According to r²SCAN, tetragonal ScCoC2 (P4/nmm) has a color coordinate L* of 75, a CIELAB red-green coordinate a* of 2, a CIELAB yellow-blue coordinate b* of 6 and a C* of 6. According to r²SCAN, tetragonal Nb2RhIr (P4/mmm) has a color coordinate L* of 82, a CIELAB red-green coordinate a* of -2, a CIELAB yellow-blue coordinate b* of -4 and a C* of 4. At the r²SCAN level, YNi8In3 (R3m) shows a color coordinate L* of 79, a CIELAB red-green coordinate a* of 4, a CIELAB yellow-blue coordinate b* of 10 and a C* of 11. At the r²SCAN level, orthorhombic TbRuGe (Pnma) shows a color coordinate L* of 73, a CIELAB red-green coordinate a* of 4, a CIELAB yellow-blue coordinate b* of -1 and a C* of 4. According to r²SCAN, tetragonal La2Pd3CuGa4 (P-4m2) has a color coordinate L* of 82, a CIELAB red-green coordinate a* of 1, a CIELAB yellow-blue coordinate b* of 12 and a C* of 12. At the r²SCAN level, FeAlSi (I4mm) shows a color coordinate L* of 73, a CIELAB red-green coordinate a* of 0.00, a CIELAB yellow-blue coordinate b* of -3 and a C* of 3. According to r²SCAN, tetragonal Sr2Cu6Ge2P3 (I4/mmm) has a color coordinate L* of 68, a CIELAB red-green coordinate a* of 0.00, a CIELAB yellow-blue coordinate b* of -1 and a C* of 1. According to r2SCAN+rVV10, monoclinic SrGa2Bi (P2_1/m) has a color coordinate L* of 79, a CIELAB red-green coordinate a* of 0.00, a CIELAB yellow-blue coordinate b* of 0.00 and a C* of 1.